{"compound": "monoclinic HfO2", "space_group": "P21/c", "system": "Ca on Hf's site, in its lowest form at each charge", "method": "DD-r²SCAN", "remark": "not checked against measurements", "relaxation volume in charge state -2 with the Fermi level at the valence band maximum [Å3]": 10.0, "relaxation volume in charge state -2 with the Fermi level at the conduction band minimum [Å3]": 7.5, "∂E^f/∂ε_biax, (001) plane, tensile ε > 0, q = -2, EF = VBM [meV/%]": -214, "strain derivative of the defect formation energy under uniaxial tension along [100], charge state -2, Fermi level at the VBM [meV/%]": -137}
{"compound": "Si", "system": "Re substitutional (Re_Si), lowest-energy structure taken separately for each charge", "method": "r²SCAN", "relaxation volume in charge state +1 with the Fermi level at the valence band maximum [Å3]": 3.3, "relaxation volume in charge state +1 with the Fermi level at the conduction band minimum [Å3]": 0.4, "∂E^f/∂ε_biax, (001) plane, tensile ε > 0, q = +1, EF = VBM [meV/%]": -25, "strain derivative of the defect formation energy under uniaxial tension along [110], charge state +1, Fermi level at the VBM [meV/%]": -12}
{"compound": "cubic C", "space_group": "Fd-3m", "system": "N substitutional paired with an As substitutional (N_C–As_C), lowest-energy structure taken separately for each charge", "method": "DD-r²SCAN", "relaxation volume ΔV_rel of the 0 charge state [Å3]": 12.3, "lowest (most negative or least positive) strain derivative of the formation energy among defect orientations, (001) biaxial tension, q = 0 [meV/%]": -790, "largest (most positive or least negative) strain derivative of the formation energy among defect orientations, (001) biaxial tension, q = 0 [meV/%]": -351, "minimum ∂E_form/∂ε over orientations, uniaxial tension along [110] with lateral relaxation, charge state 0 [meV/%]": -516, "dE_f/dε for uniaxial stress ∥ [110] (ε > 0 in tension, q = 0, max. over orientations) [meV/%]": -90}
{"compound": "monoclinic O2Zr", "system": "O vacancy paired with Ge on the Zr site (V_O–Ge_Zr), lowest-energy structure taken separately for each charge", "method": "DD-r²SCAN", "remark": "not checked against measurements", "relaxation volume in charge state +2 with the Fermi level at the valence band maximum [Å3]": -3.4, "relaxation volume in charge state +2 with the Fermi level at the conduction band minimum [Å3]": -2.8, "∂E^f/∂ε_biax, (001) plane, tensile ε > 0, q = +2, EF = VBM [meV/%]": 180, "strain derivative of the defect formation energy under uniaxial tension along [100], charge state +2, Fermi level at the VBM [meV/%]": 83}
{"compound": "α-Al2O3", "space_group": "R-3c", "system": "interstitial P, in the lowest form on its migration path", "method": "r²SCAN", "remark": "a rival form or path lies close; not checked against measurements", "relaxation volume in charge state -1 with the Fermi level at the valence band maximum [Å3]": 24.2, "relaxation volume in charge state -1 with the Fermi level at the conduction band minimum [Å3]": 16.3}
{"compound": "cubic Al3Sc", "space_group": "Pm-3m", "system": "Ge substituting for Al at the (111) coherent twin boundary, mirror twin", "method": "r²SCAN (VASP)", "V_rel (far from the fault) [Å3]": -0.6}
{"compound": "hexagonal Ru", "space_group": "P63/mmc", "system": "H–vacancy complex, H in 3-fold Ru coordination", "method": "r²SCAN", "remark": "rough, from a coarse k-mesh", "Ω_rel [Å3]": -2.7}
{"compound": "beta-N4Si3", "system": "Y on the Si site (Y_Si), lowest-energy structure taken separately for each charge", "method": "DD-r²SCAN", "remark": "not checked against measurements", "relaxation volume ΔV_rel of the 0 charge state [Å3]": 17.3}
{"compound": "zircon-type HfO4Si", "system": "oxygen–hafnium divacancy (V_O–V_Hf), lowest-energy structure taken separately for each charge", "method": "r²SCAN", "remark": "not checked against measurements", "relaxation volume ΔV_rel of the 0 charge state [Å3]": 5.0, "slope of the defect formation energy versus biaxial strain in the (001) plane (tensile positive) for charge state 0 [meV/%]": -28, "minimum ∂E_form/∂ε over orientations, uniaxial tension along [100] with lateral relaxation, charge state 0 [meV/%]": -119, "dE_f/dε for uniaxial stress ∥ [100] (ε > 0 in tension, q = 0, max. over orientations) [meV/%]": 92}
{"compound": "c-In2O3", "system": "oxygen divacancy (V_O–V_O), lowest-energy structure taken separately for each charge", "method": "HSE06", "remark": "not checked against measurements", "relaxation volume in charge state +2 with the Fermi level at the valence band maximum [Å3]": 2.7, "relaxation volume in charge state +2 with the Fermi level at the conduction band minimum [Å3]": 14.5, "lowest (most negative or least positive) strain derivative of the formation energy among defect orientations, (001) biaxial tension, charge state +2, Fermi level at the valence band maximum [meV/%]": -44, "largest (most positive) strain derivative of the formation energy among defect orientations, (001) biaxial tension, charge state +2, Fermi level at the valence band maximum [meV/%]": -19, "lowest slope of formation energy vs. tensile strain among defect orientations, uniaxial stress along [110], charge +2, Fermi level at the valence band maximum [meV/%]": -52, "max ∂E_form/∂ε for [110] uniaxial stress, tension positive, maximum taken over orientations, charge state q = +2, εF = VBM [meV/%]": 22}
{"compound": "GaN", "system": "Ga on the N site (Ga_N), lowest-energy structure taken separately for each charge", "method": "r²SCAN", "remark": "not checked against measurements", "relaxation volume in charge state +1 with the Fermi level at the valence band maximum [Å3]": 18.0, "relaxation volume in charge state +1 with the Fermi level at the conduction band minimum [Å3]": 23.7, "∂E^f/∂ε_biax, (001) plane, tensile ε > 0, q = +1, EF = VBM [meV/%]": -355, "strain derivative of the defect formation energy under uniaxial tension along [100], charge state +1, Fermi level at the VBM [meV/%]": -120}
{"compound": "zinc blende Si0.5Ge0.5", "system": "interstitial Fe atom (Fe_i), ordered phase of the alloy, minimum-energy defect configuration at each q", "method": "DD-r²SCAN", "remark": "not checked against measurements", "relaxation volume in charge state +1 with the Fermi level at the valence band maximum [Å3]": 6.6, "relaxation volume in charge state +1 with the Fermi level at the conduction band minimum [Å3]": 4.0, "∂E^f/∂ε_biax, (001) plane, tensile ε > 0, q = +1, EF = VBM [meV/%]": -46, "lowest slope of formation energy vs. tensile strain among defect orientations, uniaxial stress along [110], charge +1, Fermi level at the valence band maximum [meV/%]": -26, "max ∂E_form/∂ε for [110] uniaxial stress, tension positive, maximum taken over orientations, charge state q = +1, εF = VBM [meV/%]": -19}
{"compound": "Al", "space_group": "Fm-3m", "system": "In on Al's site at the intrinsic stacking fault on (111)", "method": "r²SCAN (VASP)", "V_rel (far from the fault) [Å3]": 9.6}
{"compound": "AlN", "system": "N vacancy paired with Ge on the Al site (V_N–Ge_Al), lowest-energy structure taken separately for each charge", "method": "HSE06", "remark": "not checked against measurements", "relaxation volume in charge state +2 with the Fermi level at the valence band maximum [Å3]": 1.9, "relaxation volume in charge state +2 with the Fermi level at the conduction band minimum [Å3]": 15.9, "∂E^f/∂ε_biax, (001) plane, tensile ε > 0, q = +2, EF = VBM [meV/%]": 174, "lowest slope of formation energy vs. tensile strain among defect orientations, uniaxial stress along [100], charge +2, Fermi level at the valence band maximum [meV/%]": 47, "max ∂E_form/∂ε for [100] uniaxial stress, tension positive, maximum taken over orientations, charge state q = +2, εF = VBM [meV/%]": 69}
{"compound": "4H-CSi", "system": "interstitial Rh atom (Rh_i), lowest-energy structure taken separately for each charge", "method": "DD-r²SCAN", "remark": "not checked against measurements", "relaxation volume ΔV_rel of the 0 charge state [Å3]": 18.0, "slope of the defect formation energy versus biaxial strain in the (001) plane (tensile positive) for charge state 0 [meV/%]": -520, "minimum ∂E_form/∂ε over orientations, uniaxial tension along [100] with lateral relaxation, charge state 0 [meV/%]": -232, "dE_f/dε for uniaxial stress ∥ [100] (ε > 0 in tension, q = 0, max. over orientations) [meV/%]": -166}
{"compound": "cubic Cu", "space_group": "Fm-3m", "system": "interstitial C (C_i) diffusion, highest saddle point along the three-dimensional migration path, C with 6 Cu in its first coordination shell", "method": "r²SCAN", "remark": "rough, from a coarse k-mesh", "Ω_rel [Å3]": 11.6}